DFT results

We ran transition-state theory on r2SCAN+rVV10 on tetrakis(ethylmethylamido)hafnium adsorbed on a full inhibitor layer of 3-hexyne (bound by hexyne → C6H9* + ½ H2; 3.4 per nm²) on clean W(110) surface (lateral cell area: 1.48 nm²) (remark: not checked against measurements; with estimated vibrations) and found that its common logarithm of k_des in s⁻¹ for the molecularly adsorbed species leaving intact at 150 °C is 11.7.

When the reaction Rh(MeCp)(chd)* + O* → Rh(chd)* + cyclo[C(CH3)(O)CHCHCHCH]* on Rh(211) (chd: 1,3-cyclohexadiene) is calculated with r2SCAN+rVV10//rev-vdW-DF2 (remark: the same calculation in rev-vdW-DF2 missed its lab check; the barrier may be too low, as DFT didn't follow the whole path; only an estimate, as no saddle converged; the slab's lower magnetic state isn't used), the activation barrier from reactants adsorbed at infinite separation is 1.23 eV.

We ran RPBE//rev-vdW-DF2 on the HF* → F* + H* step on silicon-terminated C54-TiSi₂(111) and found that its activation energy from the adsorbed reactant is 0.49 eV and its transition-state energy relative to the gas-phase reactant is 0.43 eV.

We ran r2SCAN-D4//ωB97X-D3(BJ) on the prereaction complex for the ligand exchange ScCl₃(g) + SiH₂I₂(g) → ScCl₂I(g) + SiH₂ClI(g) (spin multiplicity 1) (remark: not checked against measurements) and found that its relative enthalpy at 298 K (vs. separated reactants) is -66.4 kJ mol⁻¹.

We ran scalar-relativistic CCSD(T) on a free pair of neutral magnesium and barium atoms (lowest-energy spin-unrestricted solution found) (remark: unlike r2SCAN's) and found that its net number of unpaired electrons at 0.8 Å is 2, its net number of unpaired electrons at 0.9 Å is 2, its net number of unpaired electrons at 1 Å is 2 and its net number of unpaired electrons at 3 Å is 0.00.

We ran binary-encounter-Bethe (BEB) theory on Hartree-Fock orbitals with an ωB97M-V threshold on gaseous GaF2 (name: gallium difluoride) (remark: not checked against measurements) and found that its electron ionization (EI) cross-section peak energy is 114 eV.

When the third transition state in the aqueous cleavage of the Ge-O bond of Ge(OH)3-OSiH3 (a cluster model of SiGe's oxide) by HCl (3 further explicit waters, etchant at 1 mol/L, its parts already together, associative path; at this point: Ge-O breaks) is calculated with ωB97M-V/SMD//B3LYP-D4, the Wiberg index of the scissile Ge–O bond to the leaving group is 0.18, the IAO charge on the central Ge atom is 1.60 e and the partial charge on the leaving oxygen from intrinsic atomic orbital analysis is -0.88 e.

When tetrakis(dimethylamido)hafnium adsorbed on a full inhibitor layer of (dimethylamino)trimethylsilane (bound by SiMe3(NMe2) + H* → SiC3H9* + C2H7N; 2.0 per nm²) on β-Si3N4(0001) with 6.0 OH and 6.0 NH per nm² (1.50 nm² cell) is calculated with r2SCAN+rVV10 (remark: not checked against measurements; the slab has a lower form), the molecular ΔE_ads (negative for binding) is -0.55 eV.

We ran r2SCAN+rVV10//rev-vdW-DF2 on Mo(CH3NCH2)(N(CH3)2) adsorbed on Si-terminated hexagonal MoSi2(10-11) (remark: the same calculation in rev-vdW-DF2 missed its lab check) and found that its formation energy relative to Mo(s), CH₄(g), NH₃(g) and H₂(g) is 3.26 eV.

We ran PBE0-D3(BJ)/SMD//B3LYP-D4 on aqueous-phase Si–N bond cleavage by H2O in the silicon nitride model cluster Si(NH₂)(OH)₂-N(SiH₃)₂ (model with 3 extra explicit waters, reacting associatively in pure water) (remark: this method missed its lab check; in ωB97M-V/SMD it lies below a neighboring minimum, so is no barrier from that side) and found that its ΔG(separated reactants → TS2) at 25 °C (H transfer) is 48.8 kJ mol⁻¹ and its Gibbs free energy of TS3 (Si-N bond cleavage and H transfer) relative to the separated reactants at 25 °C is 48.2 kJ mol⁻¹.

When an In atom (neighbours O at 2.08, 2.10, 2.11, 2.14 and 2.25 Å; nearest metal Ga at 2.98 Å; 4.78 Å from the defect) at an O vacancy holding two H (charge +1; as H2; the missing O was bonded to 4 Ga; nearest metals Ga at 1.9 Å, Ga at 2.2 Å, Ga at 2.3 Å, Ga at 2.3 Å and Ga at 3.3 Å) in amorphous In-Ga oxide (In:Ga = 1:2) is calculated with r2SCAN meta-GGA (remark: not checked against measurements; a learned potential made the glass; this method's Ga and In couplings were 30 to 70% too small in two measured radicals; the isotropic part lacks core polarization; this form is never the stable one in HSE06), the isotropic hyperfine constant A_iso of ¹¹⁵In is 110 MHz, the weakest principal hyperfine coupling to the indium-115 nucleus is 107 MHz, the principal ¹¹⁵In hyperfine coupling constant of intermediate magnitude is 107 MHz and the principal hyperfine parameter Aii of ¹¹⁵In (largest in magnitude) is 115 MHz.

We ran BEEF-vdW on rescaled rev-vdW-DF2 geometries on W replacing one Si atom at a depth of 0.6 Å in Ni-terminated δ-Ni₂Si(100) (lattice parameters b < a < c) (remark: the same calculation in rev-vdW-DF2 missed its lab check on pure metals; reference state: metastable, as a structure with a displaced host atom lies lower) and found that its segregation energy ΔE_seg referenced to a like site 3.5 Å beneath the surface (negative values favour this site) is -0.14 eV.